DFT results

- the reaction Ru(cyclo[CH2CHCHCHCHCH])* → Ru* + cyclo[CH2CHCHCHCHCH]* on Ru/Si-terminated CsCl-type RuSi(110) precovered with 14.4 Si per nm², 0.97 nm² cell: rev-vdW-DF2 (remark: this method missed its lab check on clean surfaces' barriers; only an estimate, as no saddle converged) transition-state energy relative to the adsorbed reactant 2.40 eV, reverse barrier height, E_b,rev, from products at infinite separation on the surface 2.44 eV, change in transition-state energy from the clean surface, with both energies relative to the gas -0.52 eV